Formula, Space group, Case, lab value, Theory, Remark, Result
cubic AlP, -, +2.4% uniaxial strain parallel to [111], -, r2SCAN+D3(BJ)-ATM, -, mean atomic volume 20.6 Å³/atom
CoGa2, #123, biaxially strained by +2% in the (110) plane, -, r2SCAN meta-GGA, -, total EPC strength λ 0.372; 300 K electron mean free path 11.21 nm
LiAgAsCl6, #5, -, -, DFT (PBEsol), -, calculated energy band gap 0.00 eV
LaYGa2, #123, -, -, HSE06 hybrid DFT, -, frequency of the lowest Γ-point optical mode (negative values denote imaginary frequencies) 79.99 cm^-1
B2CO, I-42d, at 10 GPa, -, r2SCAN meta-GGA, -, mean atomic volume 6.2 Å³/atom
Ta3Rh5, #65, "(001)-plane biaxial strain: +1.6%, cell clamped out of plane", -, HSE06 hybrid DFT, -, calculated energy band gap 0.00 eV
CuAu2InSb2, P-4m2, -, -, r2SCAN-L, -, enthalpy of formation 0.06 eV/atom
weberite-type La3TaO7, -, +0.5% uniaxial strain parallel to [100], "unstrained La3TaO7 (orthorhombic weberite, Cmcm): band gap 4.6 eV", HSE06 hybrid DFT, -, calculated smallest direct gap 5.125 eV
cubic BAs, #216, at p = 12 GPa, "BAs (zincblende, F-43m) at ambient pressure: refractive index 3.29 (298 K)", AM05, -, mean high-frequency relative permittivity 9.559; static refractive index n(0) averaged over directions 3.092; optical anisotropy Δn (ne − no) 0.000
ordered Ge0.25Si0.75O2, #65, -, -, rigid-ion Morse (force field), -, mean atomic volume 8.6 Å³/atom
Nb3W, #225, -, -, SOGGA, without LO-TO splitting, top zone-centre optical mode 242 cm^-1
Sc2RhNi, P4/mmm, -, -, HISS, -, calculated energy band gap 0.00 eV